Computed values

Formula; Symmetry; Theory; Spin-orbit splitting energy Δ0 of the valence band [eV]; Valence-band spin-splitting energy [meV]; α (VB spin splitting) [eV Å]; Conduction-band spin splitting [meV]; SOC-induced spin-splitting parameter α (conduction band) [eV Å]
trigonal Ac₂SeSF₂; P3̄m1, no. 164; r²SCAN with spin–orbit coupling; 0.50; 0.00; 0.00; 0.00; 0.00